{"formula": "TaPt2SSe5", "sg": "P3m1", "xc": "r2SCAN+D3(BJ)", "mean atomic volume [Å3/atom]": 21}